Simulation summary

Hf0.5Zr0.5O2:Ca (Pca2₁, 3.12% cation-site substitution, 1.56% of O sites vacant for charge balance), Zr16Hf15CaO63 SQS (one configuration), (001) film, in-plane strain -2% biaxial, single domain, long axis labelled 1, polarization axis labelled 3 with its sense taken from the fluorite parent by r2SCAN+rVV10 (remark: functionals disagree widely) => clamped-ion contribution to the piezoelectric constant e33 0.64 C/m², ionic contribution to the piezoelectric coefficient e33 -1.45 C/m²
wurtzite GaN with In on 16.7% of the cation sites, (0001) film at 0% biaxial strain, one quasi-random Ga40In8N48 cell, single domain by r2SCAN+rVV10 => clamped-ion contribution to the piezoelectric constant e33 -0.86 C/m², ionic contribution to the piezoelectric coefficient e33 1.75 C/m², clamped-ion elastic modulus C33 433 GPa